At the r2SCAN+rVV10 level, HoLaTl₂S₄ [P2/m] (remark: 4f levels left out) shows an energy above hull of 20 meV/atom, a density of 6.44 g/cm³ and a formation energy with spin-orbit coupling of -1.691 eV/atom.
At the r2SCAN level, Fe₄MoMg [F4̄3m] (remark: metallic, and in good metals electrons carry most of the heat) shows a bulk over shear modulus of 1.54, a longitudinal sound speed of 5.99 km/s, a transverse sound speed of 3.54 km/s, a mean sound speed of 3.92 km/s, a Debye temperature of 493 K and a minimum lattice thermal conductivity of 1.3 W/(m K).
According to r2SCAN, GaScY [P6̄2m] has a width of hyperbolic range of 0.00 eV and a mean interband ε2 from 800 to 2500 nm of 25.
At the r2SCAN level, LiCu2Se2 [P-3m1] shows a unscreened plasma energy of free electrons of 3.05 eV, a least unscreened plasma energy over polarisations of 2.43 eV, a lowest plasmon of 1.85 eV, a width of clear window above plasmon of 0.10 eV, a sunlight absorbed by an opaque piece of 61 % and a daylight through a 10 nm film of 86 %.
At the r2SCAN level, Y2NiIn8 [P4/mmm] shows a theoretical band gap of 0.00 eV.
According to r2SCAN, Cr₃CN [Cmcm] has a net magnetic moment of 0.00 μB per atom.
At the r2SCAN level, Ga₂V₅Nb [Pbam] shows a theoretical band gap of 0.00 eV.
According to r2SCAN, MnMoN2 [Pbcm] has a bulk over shear modulus of 1.99, a longitudinal sound speed of 7.54 km/s, a transverse sound speed of 4.14 km/s, a mean sound speed of 4.61 km/s, a Debye temperature of 636 K and a minimum lattice thermal conductivity of 1.9 W/(m K).
According to r2SCAN, Ca2MnPt3 [R-3m] (remark: metallic, and in good metals electrons carry most of the heat) has a bulk over shear modulus of 2.16, a longitudinal sound speed of 4.22 km/s, a transverse sound speed of 2.26 km/s, a mean sound speed of 2.53 km/s, a Debye temperature of 283 K and a minimum lattice thermal conductivity of 0.69 W/(m K).
At the r2SCAN+rVV10 level, ordered WTe₀.₅Se₁.₅ [P6̄m2] shows a theoretical least direct gap with spin-orbit coupling of 0.64 eV.
According to r2SCAN, Al₂K₂As₂O₇ [P3̄m1] has an electrons per atom (filled shells, K 3p) of 6.0, a band centre from the valence band top (filled shells, K 3p) of -11.76 eV, an electrons per atom (filled shells, Al 3p) of 0.7, a band centre from the valence band top (filled shells, Al 3p) of -3.35 eV, an electrons per atom (filled shells, As 4s) of 1.3 and a band centre from the valence band top (filled shells, As 4s) of -6.55 eV.
According to HSE06, Ce₂SiO₄Te [Pbcm] has a theoretical band gap of 2.92 eV.
According to r2SCAN+U, CuZnF4 [Cmmm] has a theoretical least direct gap of 2.40 eV.
At the r2SCAN+rVV10 level, VCs₂Se₃ [Cmcm] shows an effective density of valence states at 300 K of 1.3e+21 per cm³, a distance to the next valence band of its spin of 0.00 eV and a distance to the valence top of the other spin of 0.11 eV.
At the r2SCAN level, Mg4Rh7P6 [Im-3m] shows a states at the Fermi level of 0.26 per eV per atom.
At the r2SCAN+U level, MoSc₂K₃O₆ [C2/m] shows a formation energy of -2.71 eV per atom.
At the r2SCAN level, the 119Sn Mössbauer spectrum of Ta₃SnSe₆ [P6₃/mcm] shows an isomer shift against CaSnO3 or SnO2 (Sn) of 3.79 mm/s, a quadrupole splitting (Sn) of -0.08 mm/s, a field gradient Vzz (Sn) of 0.93 ×10²¹ V/m² and a field gradient's asymmetry (Sn) of 0.00.
At the r2SCAN level, BiCmO₃ [C2/m] shows an electron density of states mass of 0.51 m_e, an effective density of conduction states at 300 K of 9.1e+18 per cm³, a distance to the next conduction band of its spin of 1.08 eV, a hole mass of 11 m_e, a hole density of states mass of 15 m_e and an effective density of valence states at 300 K of 1.4e+21 per cm³.
According to r2SCAN, Ni2HfGe [Cmcm] has an absorption of a small sphere in water (400 to 700 nm) of 14 μm²/μm³ and an absorption of a small sphere in water (700 to 1350 nm) of 4.4 μm²/μm³.
At the r2SCAN level, Zn₁₆IrZr₂ [R3m] shows a states at Fermi level with spin-orbit coupling of 0.25 per eV per atom and a cohesive energy with spin-orbit coupling of 2.39 eV/atom.
At the r2SCAN level, ZnRu₆Si₅ [Immm] shows a bulk modulus of 270 GPa.
At the r2SCAN level, LaSrLiO₃ [Pnma] shows a volume of 13.8 Å³ per atom.
At the r2SCAN level, AlAuPd [P1̄] shows a reflectance (450 nm) of 51 %, a reflectance (550 nm) of 57 %, a reflectance (633 nm) of 61 % and a reflectance (650 nm) of 62 %.
According to HSE06, LiKRbAs [R3m] has a theoretical least direct gap of 0.79 eV and a theoretical band gap with spin-orbit coupling of 0.72 eV.
According to HSE06, Mo₃SrBa₄O₁₂ [Immm] has a sizes of the largest moments within atomic spheres (Mo) of 0.94 μB.
At the r2SCAN level, AlZn₂Au₄Ag [R3̄m] (remark: metallic, and in good metals electrons carry most of the heat) shows a bulk over shear modulus of 7.14, a longitudinal sound speed of 3.35 km/s, a transverse sound speed of 1.15 km/s, a mean sound speed of 1.31 km/s, a Debye temperature of 154 K and a minimum lattice thermal conductivity of 0.49 W/(m K).
According to r2SCAN, CaYNi2Ge4 [Amm2] has a bulk modulus of 96 GPa.
At the r2SCAN level, Ba3Au2Zn2 [Immm] shows a states at the Fermi level of 0.67 per eV per atom.
At the r2SCAN shifted to the HSE06 gap level, BaGaH5 [P21] shows a refractive index at 589 nm (along c) of 1.94, a refractive index at 589 nm (along a) of 1.94 and a refractive index at 589 nm (along b) of 1.95.
According to r2SCAN, Ir₂RuLa₄ [C2/m] has a mean Bader basin volume (La) of 23.3 Å³, a mean Bader basin volume (Ru) of 26.5 Å³ and a mean Bader basin volume (Ir) of 29.4 Å³.
According to HSE06, VMnO₄ [Imma] has a theoretical least direct gap of 3.02 eV.
According to r2SCAN+rVV10 shifted to the HSE06 gap, NbTlCl₆ [C2/c] has a refractive index at long wavelengths of 2.20, an electronic permittivity of 4.85, a refractive index at 589 nm of 2.36, a birefringence at long wavelengths of 0.057, a birefringence at 589 nm of 0.086 and a Abbe number of 8.7.